DFT results

At the r2SCAN level, LaRuIrGa2 in I-4m2, No. 119 shows an enthalpy of formation of -0.7 eV atom⁻¹.

At the WC level, FePt2Cu in P4/mmm (remark: doubtful: it includes the strain energy of another functional's geometry) shows an enthalpy of formation of -0.2 eV atom⁻¹.

According to r2SCAN, Y2ScInN4 in Cmmm, No. 65 (remark: without LO-TO splitting) has a highest Γ-point phonon frequency of 630 1/cm.

According to SevenNet-0+D3(BJ) (machine-learned potential), antifluorite magnesium methanide (-1.5% biaxial strain in the (001) plane) has a volume of 12 Å3/atom.

At the r2SCAN level, SrMg6Y in P4/mmm, No. 123 shows a volume of 28 Å3/atom.

At the N12-SX level, Cu2HgIn2Se3S2 in Cm, No. 8 (remark: doubtful: it includes the strain energy of another functional's geometry) shows an alloy formation enthalpy from the Cm parent compounds Cu2HgIn2S5 and Cu2HgIn2Se5 of 1.574 meV/atom.

At the optPBE-vdW level, NbSn3S8 in P-3m1, No. 164 shows a density of states within about 0.4 eV of the Fermi energy of 0.308 states/eV per atom.

At the HSE06 level, In2Ga3As2Sb3 in Imm2, No. 44 shows a volume of 29 Å3/atom.

According to MACE-MPA-0 (machine-learned potential), Ba3Zn2As4 in C2/m, No. 12 (on the lattice of Ba3Zn2P4) has a softest optical mode frequency at q = 0 (negative if unstable) of 68.58 1/cm.

At the r2SCAN level, MgPb2SSe2 in P-3m1 shows an effective mass of electrons of 0.27 m₀.

According to PBEsol, BeAg2GeTe4 in I-42m, No. 121 has a volume of 28 Å3/atom.

At the HSE06 level, InAl3N2P2 in P3m1 shows a θD from elastic constants of 502.9 K.

According to r2SCAN, BeCdGeS3O in P1 has a density of 3.875 g/cm^3, an average distance from each atom to its closest neighbor of 1.949 Å, a lattice parameter a of 5.249 Å, a lattice parameter b of 5.531 Å, a c of 5.781 Å and a mean separation ⟨d⟩ between oxygen and its 2 closest neighbors of 1.682 Å.

According to HSE06, ZrRu3B in Pm-3m, No. 221 has an isotropic Poisson ratio (VRH) of 0.234, a polycrystalline P-wave velocity of 7.072 km s⁻¹, an isotropic aggregate VS of 4.166 km s⁻¹ and a θD from elastic constants of 575.8 K.

According to r2SCAN, AlW4 in I4/m has a volume of 16 Å3/atom.

According to optB86b-vdW, AgTlTe in P4/nmm (remark: doubtful: it includes the strain energy of another functional's geometry) has a structural energy difference relative to the Pnma form of 16.20 meV/atom.